At the DFT (LDA) level, a PdMg3(11-20) slab (P63/mmc) (9.2 Å film) (remark: doubtful: it includes the strain energy of another functional's geometry) shows a surface energy of 1.0 J/m².
According to DFT (r2SCAN), the (110) surface of Ti5S4 (I4/m) (19.7 Å film) has a surface energy of 0.7 J/m².